Calculated properties

Calculations on rhombohedral silver tantalum niobium oxide Ag2TaNbO6 (space group R-3) with r2SCAN+rVV10 yield an electron effective mass of 0.48 mₑ.

With r2SCAN, we obtain for hexagonal Ba3GaO7P (space group P6_3mc) an electron effective mass of 0.53 mₑ.